titanium carbosilicide (space group P6$_3$/mmc), H at a vacancy trap on the C sublattice
functional: PBEsol on rescaled r2SCAN geometries
remark: not checked against measurements
log10 of the vacancies per host atom needed to trap half of the H (100 °C): -16.8
log10 of the vacancies per host atom needed to trap half of the H (400 °C): -9.4
log10 of the vacancies per host atom needed to trap half of the H (800 °C): -5.9